DFT (r2SCAN) gives the complex formed by Ti on the Hf site and Ca on the Hf site in monoclinic hafnia (space group P21/c) (charge -2, atom: O with 1 Ti at 1.78 Å, 1 Hf at 2.13 Å and 1 Ca at 2.28 Å, 1.8 Å from the defect) a Bader charge of O (ground state) of -1.17 e and a change in the Bader charge of O (from the perfect crystal) of 0.12 e.
DFT (r2SCAN) gives the complex formed by Sc on the Zr site and Cl on the O site in m-zirconium dioxide (defect charge 0, O site with CN = 3, host d(O–Zr) = 2.05–2.16 Å) a Bader charge of O (one atom 3.4 Å from the defect's centre) of -1.35 e, a Bader charge of Zr (one atom 3.5 Å from the defect's centre) of 2.59 e, a Bader charge of O (mean over 2 atoms 3.5 Å from the defect's centre) of -1.35 e, a Bader charge of O (one atom 3.8 Å from the defect's centre) of -1.31 e, a Bader charge of O (one atom 3.9 Å from the defect's centre) of -1.29 e and a Bader charge of Zr (one atom 4.3 Å from the defect's centre) of 2.66 e.